Calculated properties

Formula & Symmetry & Case & Method & Remark & Result \\
\hline
InGaZnO$_4$ in the amorphous phase & - & O atom (bonded to 2 In and 1 Ga at 1.85 to 2.22 Å), defect-free, quenched sample 8 & LAK on r2SCAN geometries & such values missed their lab check; a learned potential made the glass & quadrupole coupling C_Q of ¹⁷O 4.83 MHz \\
gaseous InMe(OH)2⁻ & - & doublet, anion of: dihydroxo(methyl)indium & ωB97X-D3(BJ) & - & zero-point energy 1.612 eV \\
gaseous Rh(dmae) & - & name: (2-dimethylaminoethoxo)rhodium & ωB97M-V//ωB97X-D3(BJ) & a ground state's spin is unsure; spin-contaminated & ground-state spin multiplicity 1 \\
CH$_3$CH$_2$CHCH$_2$ adspecies on the Si-terminated (011) surface of PtSi (cell axes b < a < c) & - & - & optB88-vdW//rev-vdW-DF2 & the same calculation in rev-vdW-DF2 missed its lab check on binding energies & harmonic free energy of adsorption at 10 Pa (200 °C) -0.43 eV; harmonic free energy of adsorption at 10 Pa (300 °C) -0.15 eV; harmonic free energy of adsorption at 10 Pa (400 °C) 0.13 eV \\
SiH$_3$N(CH$_3$)$_2$/W(110) & - & - & detailed balance with unit sticking on rev-vdW-DF2 & this method missed its lab check on binding energies & log10 of the desorption rate constant in s⁻¹ (200 °C) -15.5; log10 of the desorption rate constant in s⁻¹ (300 °C) -9.5; log10 of the desorption rate constant in s⁻¹ (400 °C) -5.3 \\
BuNH2 adsorbed on Ru(0001), with a full layer of H in fcc hollows & - & coverage 0.99 per nm², intact & rev-vdW-DF2 & - & shortest bond from adsorbate N to surface Ru 2.45 Å \\
gas-phase dissociative ionization e⁻ + TiMeF2 → TiF2⁺ + CH3 + 2 e⁻ & - & - & PBE0-D3(BJ)//ωB97X-D3(BJ) & not checked against measurements & thermochemical threshold energy at 0 K 10.61 eV \\
monoclinic P21/c phase of ZrO$_2$ with 3.12% uncompensated vacancies on the O sublattice & - & clamped to the polar phase's (111) plane at 0% biaxial strain, in its own lowest orientation, Zr32O62 cell & r2SCAN+rVV10 & the monoclinic phase is strongly distorted & mean Bader charge of Zr 2.61 e; mean Bader charge of O -1.35 e \\
isolated neutral Ni–Ni atom pair & - & lowest electronic state found, relative to the separate atoms & scalar-relativistic ωB97M-V & not checked against measurements & interaction energy (0.6 Å apart) 626.1 eV; interaction energy (0.7 Å apart) 355.3 eV; interaction energy (0.8 Å apart) 213.4 eV; interaction energy (0.9 Å apart) 127.7 eV; interaction energy (1 Å apart) 76.26 eV; interaction energy (1.1 Å apart) 45.46 eV \\
anatase TiO2 with 2 Ca for Ti and 2 O vacancies in 8 formula units & - & lowest arrangement found, stress-free, space group P-1, the ideal anatase cell's axes a ≤ b & PBEsol on r2SCAN+rVV10 geometries & this method missed its lab check; the anatase cell is probably only metastable; the anatase cell is partly reconstructed & optical permittivity along a 4.46; optical permittivity along b 4.21; optical permittivity along c 4.60 \\
α-cristobalite SiO$_2$(101) surface with 4.9 single silanol groups per nm² & - & C atom (in CH3Cl3Ta; bonded to 3 H and Ta) of the adsorbed product of the step O-TaCl4* + AlMe3 → O-TaMeCl3* + AlMe2Cl (earlier: TaCl5 binds at O-H and loses Cl as HCl), coverage 0.61 per nm² & r2SCAN ΔSCF on r2SCAN+rVV10 geometries & not checked against measurements; the product may have lower forms & core-level C 1s binding-energy shift (relative to C bonded to 3 H and Al in gaseous AlMe3) 0.17 eV; initial-state part of the C 1s shift (relative to C bonded to 3 H and Al in gaseous AlMe3) 1.23 eV; final-state (screening) part of the C 1s shift (relative to C bonded to 3 H and Al in gaseous AlMe3) -1.06 eV \\
LaRu3Si2 & P6/mmm & r2SCAN structure & LAK + Boltzmann transport with a constant relaxation time & the same calculation in r2SCAN missed its lab check on Hall coefficients for a constant mean free path; the mean Hall coefficient's sign depends on the scattering that is assumed; so anisotropic that a polycrystal's value can lie far from the mean & ordinary weak-field Hall coefficient at 295 K (negative if electron-like) (field along a) 7.12 ×10⁻¹⁰ m³/C; ordinary weak-field Hall coefficient at 295 K (negative if electron-like) (field along c) -22.5 ×10⁻¹⁰ m³/C; ordinary weak-field Hall coefficient at 295 K (negative if electron-like) (averaged over directions) -2.74 ×10⁻¹⁰ m³/C \\
Na-Y co-doped wurtzite ZnO with 4.17% Na and 4.17% Y on the cation sites & - & stress-free, one quasi-random Zn44Na2Y2O48 cell & HSE & not checked against measurements & lattice constant a 3.289 Å; lattice constant c 5.230 Å \\
gas-phase dissociative ionization e⁻ + iPrCp → C5H4⁺ (SMILES [C]1C=CC=C1) + iPr + 2 e⁻ & - & parent molecule: isopropylcyclopentadienyl radical & PBE0-D3(BJ)//ωB97X-D3(BJ) & not checked against measurements & thermochemical threshold energy at 0 K 12.71 eV \\
hexagonal SiC (4H, P6₃mc) with 3.0×10²¹ Al atoms/cm³ occupying 6.25% of the Si positions & - & periodic array of neutral dopants, site beside 4 C (hexagonal), at the undoped r2SCAN lattice, site symmetry 3m, no spin-orbit coupling & HSE06 on r2SCAN geometries & not checked against measurements; another form is close in energy, and other methods may prefer it & Fermi level below the valence band edge (undoped host with as many holes in jellium) 0.387 eV \\
tetragonal molybdenum disilicide & - & Ge$_\text{Si}$ & RPBE & not checked against measurements & lowest principal value of the elastic dipole (positive if it expands the crystal) 3.1 eV; middle principal value of the elastic dipole (positive if it expands the crystal) 3.1 eV; highest principal value of the elastic dipole (positive if it expands the crystal) 4.0 eV \\
reactant complex of the gas-phase reaction MoH2Cp2 + Si(NH2)3 → MoHCp2 + SiH(NH2)3 & - & doublet; second reactant: a molecular model of a K centre, which is a threefold Si with an unpaired electron; surface modeled: silicon nitride & ωB97M-V//ωB97X-D3(BJ) & not checked against measurements & enthalpy at 298 K relative to the separated reactants -117.7 kJ/mol \\
a Si dangling bond (backed by one Ge, one O and one Si) near the interface of HfO2/SiO2 on Si0.5Ge0.5(001) strained to Si & - & 0.4 Å into the Si0.5Ge0.5 from interface 4, the lower (001) face of Si0.5Ge0.5 against SiO2 & HSE & one site in one model & net spin moment (charge state -1) 0.00 μB; length of the Si atom's shortest bond, to O (charge state -1) 1.695 Å; intrinsic atomic orbital (IAO) charge of the Si atom (charge state -1) 0.24 e \\
GaAs & F-43m & Frank partial of vacancy type, Burgers vector 1/3⟨111⟩, line along ⟨110⟩, fault plane (111), lowest core structure found, dipole array with cores 18 Å apart & r²SCAN & not checked against measurements & prelogarithmic elastic factor 0.342 eV/Å; excess volume per unit length (mean of the As and Ga cores) 2.8 Å³/Å \\
bond scission of adsorbed CHC that gives C2* and H* on platinum (111) & - & - & harmonic transition-state theory on RPBE//rev-vdW-DF2 & - & log10 of the forward rate constant in s⁻¹ (200 °C) -2.6; log10 of the forward rate constant in s⁻¹ (300 °C) 0.2; log10 of the forward rate constant in s⁻¹ (400 °C) 2.2; log10 of the backward rate constant in s⁻¹ (300 °C, per site at unit coverages) 7.0 \\
bond scission of adsorbed CH$_3$N(C)CHCN(CH)CH$_3$ that gives CH$_3$N(C)CHCN(C)CH$_3$* and H* on cobalt (0001) & - & - & harmonic transition-state theory on rev-vdW-DF2 & this method missed its lab check on barriers & log10 of the forward rate constant in s⁻¹ (200 °C) 11.6; log10 of the forward rate constant in s⁻¹ (300 °C) 11.9; log10 of the forward rate constant in s⁻¹ (400 °C) 12.2; log10 of the backward rate constant in s⁻¹ (300 °C, per site at unit coverages) 8.3 \\
one Cl2 molecule on free-standing monolayer h-BN with a ten-atom hole (two fused rings) whose 8 rim atoms each carry one H & - & the relaxed defect's two sides differ, and one is called the upper & rev-vdW-DF2 on r2SCAN+rVV10 geometries & r2SCAN+rVV10 missed its lab check on the few such cases measured; the molecule can also react with the sheet; partly strain, at r2SCAN+rVV10's lattice constant & energy relative to the free gas (at the transition state for passing through) 0.069 eV; barrier to pass through the sheet from its physisorption well on the upper side 0.37 eV; barrier from its well within the opening to the highest point of its way through 0.111 eV \\
clean (101) surface of TiO$_2$ (anatase, I4_1/amd) & - & etch step COF2(g) → COF (on 1 O and 1 Ti) + F (on 1 Ti) (COF2 breaking its C-F bond), 1.16 nm² cell & r2SCAN+rVV10 & not checked against measurements; the path starts from an adduct; the saddle covers only a later part of the step & activation barrier (from the adsorbed state) 0.29 eV; transition-state energy (relative to the separated reactants) -0.40 eV; overall barrier (largest rise from any state to a later one) 0.29 eV \\
amorphous In-Ga-Zn oxide (In:Ga:Zn = 3:1:1) & - & In atom (bonded to 5 O; 3.55 Å from the defect) at an O vacancy holding two H (charge 0; as two H on metals; the missing O was bonded to 2 In and 2 Zn; nearest metals Zn at 1.9 Å, In at 2.2 Å, Zn at 2.5 Å, In at 2.5 Å and Zn at 3.0 Å) & r²SCAN & not checked against measurements; a learned potential made the glass; with the core hole its sign may differ & initial-state In 1s binding-energy shift (relative to its element's mean in the defect-free film) -0.07 eV; initial-state In 1s binding-energy shift (relative to the same atom without the defect) -0.04 eV \\